r2SCAN ΔSCF gives interstitial B in BN (F-43m) (charge -1, atom: B with 1 N at 1.32 Å and 2 B at 1.52 to 1.53 Å, part of the defect) (remark: such values missed their lab check, which had only other elements) a core-level B 1s binding-energy shift (relative to the perfect crystal) of -5.42 eV, an initial-state part of the B 1s shift (relative to the perfect crystal) of -5.31 eV and a final-state (screening) part of the B 1s shift (relative to the perfect crystal) of -0.11 eV. PBE0-D3(BJ)//ωB97X-D3(BJ) predicts that the gas-phase reaction SiCl3(CH2CH2CH3) + B(OH)(OSiH3)2 → SiCl2(CH2CH2CH3)(OB(OSiH3)2) + HCl (second reactant: a molecular model of boron's hydroxyl; surface modeled: silica) (remark: not checked against measurements) has a reaction enthalpy at 298 K of -12.8 kJ/mol. PBE0-D3(BJ)//ωB97X-D3(BJ) predicts that the reaction Ta(OH)₃(g) + e⁻ → Ta(OH)₂⁻(g) + OH(g) (remark: not checked against measurements) has a thermochemical threshold energy at 0 K of 4.73 eV. ωB97M(2) with measured sublimation enthalpies gives the reaction Mo((CH3)3CN)2(N(CH3)2)2(g) → Mo(s) + (CH3)3CNH2(g) + CH3C(CH2)CH3(g) + 2 CH3NCH2(g) + 1/2 H2(g) + 1/2 N2(g) (remark: the same calculation in ωB97M-V missed its lab check) a reaction enthalpy at 298 K of 1.43 eV. DFT (r2SCAN) predicts that B on Ga's site in wurtzite GaN (P63mc) (charge 0, C3v symmetry, local vibrational mode: the 4th highest of 4, in a phonon gap) (remark: its lab check passed, but had no case like this) has a harmonic wavenumber of 454 cm-1 and a harmonic wavenumber (¹⁰B in place of ¹¹B at the defect's B) of 458 cm-1. rev-vdW-DF2 gives the reaction Al(N(CH3)2)3* + TiCpCl3* → Al(N(CH3)2)3Cl* + TiCpCl2* on Al-terminated γ-TiAl(110) (remark: this method missed its lab check; close to its periodic image, so may depend on the cell's size) an activation barrier from the separately adsorbed reactants of 0.57 eV. r2SCAN+rVV10 gives B-doped wurtzite AlN with B on 4.17% of cation sites (biaxially strained (-3%) (0001) film, single Al₄₆B₂N₄₈ SQS, coherent polarization reversal through the layered hexagonal phase) (remark: this method missed its lab check; real films switch at far lower fields) an intrinsic coercive field from the path's steepest slope (forward) of 53.6 MV/cm and an intrinsic coercive field from the path's steepest slope (backward) of 53.6 MV/cm. HISS predicts that H interstitial near SiO₂ on polar-face 4H-SiC (4.6 Å into the 4H-SiC from interface 1, the Si face, (0001), of 4H-SiC against SiO2, bonded to 1 C + 1 Si at charge +1, bonded to 3 Si at charge -1) (remark: one site in one model; its depth differs with its charge; the same calculation in HSE06 missed its lab check) has an effective correlation energy U (charge 0) of -1.11 eV. r2SCAN + harmonic transition-state theory predicts that Si dangling bond with two Si and one O back bonds near the interface of Si(001) with a HfO₂/SiO₂ stack (0.5 Å into the Si from interface 4, the lower (001) face of Si against SiO2, total charge 0, reaction: Si-H + H′2 → Si-H′ + HH′) (remark: one path at one site in one model; only H's modes are counted; no tunnelling; the same calculation in HSE06 missed its lab check) has a kinetic isotope effect on the reverse rate, hydrogen over deuterium (at 125 °C) of 2.2 and a kinetic isotope effect on the reverse rate, hydrogen over deuterium (at 400 °C) of 2.1. ωB97X-D3(BJ) predicts that the gas-phase addition reaction of MoO₂I₂ with CH₃OH giving Mo(OHCH₂O)(OH)I₂ has a Hirshfeld charge on the Mo in the first reactant of 0.75 e, a H-C distance (reacting bond in the second reactant) of 1.10 Å and a H-C Mayer bond order (reacting bond in the second reactant) of 0.99. HSE06 on r2SCAN geometries gives an O atom (bonded to 3 Ga and 1 Zn; 2.29 Å from the defect) at an O vacancy holding one H (charge -1; as H on metal; the missing O was bonded to 3 Ga; nearest metals Ga at 1.8 Å, Ga at 2.0 Å, Ga at 2.3 Å, In at 2.8 Å and Ga at 2.9 Å) in amorphous indium gallium zinc oxide with an atomic ratio of In:Ga:Zn = 1:4:1 (remark: such values missed their lab check; a learned potential made the glass; metals trap two of the electrons, and in HSE06 such forms are almost never as stable as charge +1; includes a lasting rearrangement of the glass) a quadrupole coupling C_Q of ¹⁷O of 4.36 MHz. optB88-vdW//rev-vdW-DF2 gives the reaction TiCpN* → Ti(Cp)* + N* on N/Ti-terminated TiN(100) (remark: this method puts whole depositions too far uphill) a reaction energy (each species adsorbed separately) of 2.82 eV. PBEsol ΔSCF on r2SCAN+rVV10 geometries predicts that an N atom (bonded to 2 H and N; donating an H bond to O) of intact adsorbed N2H4 on OH-terminated amorphous Al₂O₃ (7.2 OH nm⁻²) (adsorbed at a surface density of 0.90 × 10¹⁴ per cm²) (remark: one small patch, and a learned potential made the glass; the surface is metastable, as it has a lower form) has a core-level N 1s binding energy (from the vacuum level of the adsorbate-free surface, calibrated to one measured line) of 406.18 eV. harmonic transition-state theory on RPBE//rev-vdW-DF2 predicts that the loss of one H atom from adsorbed AlHF₂ to the Al/Ir-terminated IrAl(110) surface, leaving AlF₂* and H* (remark: a bond is so stretched that an adsorbate may be little more than its pieces) has a log10 of the forward rate constant in s⁻¹ (200 °C) of 11.7, a log10 of the forward rate constant in s⁻¹ (300 °C) of 11.9 and a log10 of the forward rate constant in s⁻¹ (400 °C) of 12.2. DFT (r2SCAN) gives wurtzite AlN with Sc on 41.7% of the cation sites ((0001) film at -3% biaxial strain, one quasi-random Al28Sc20N48 cell, single domain) (remark: not checked against measurements) a piezoelectric constant d33,f of a clamped film (along its normal) of 5.73 pm/V. LAK on r2SCAN geometries gives an In atom (with a share of the trapped electrons; neighbours O at 2.22, 2.24, 2.26, 2.27, 2.30 and 2.58 Å; nearest metal In at 2.89 Å; 4.71 Å from the defect) at interstitial H (charge -1; as a hydroxyl; nearest metals Zn at 2.3 Å, In at 2.5 Å, Ga at 2.6 Å, In at 2.8 Å and In at 3.4 Å) in amorphous indium gallium zinc oxide with an atomic ratio of In:Ga:Zn = 3:2:1 (remark: such values missed their lab check, which had only other elements; a learned potential made the glass; it may ionize in a larger cell; metals trap two of the electrons, and in HSE06 such forms are almost never as stable as charge +1) a quadrupole coupling C_Q of ¹¹⁵In of 180 MHz and a field-gradient asymmetry η of 0.89.